Calculations on the (112) surface of NbRhGe in Pnma with r2SCAN+rVV10 yield a work function of 4.70 eV.
Calculations on ScHf₄N₄ (110) in #87 with r²SCAN yield a work function of 2.81 eV.